Calculated properties

At the PW91 level, D03-ordered triiron aluminide shows a computed electronic band gap of 0.00 eV. When it is measured, the band gap is 0 eV (metallic, no gap). At the PET-OMat-S (machine-learned potential) level, CoZnO$_2$ in No. 8 ((001) biaxial strain, ε = -1.5%) shows a strain energy of 3.969 meV/atom and an avg. in-plane stress (+ = tension) of -3.446 GPa.